At the LDA level, rocksalt ZrS shows an electronic density of states near the Fermi level (within about 0.2 eV) of 0.630 states/eV per atom and a ⟨vF⟩ of 8.186 10⁵ m/s.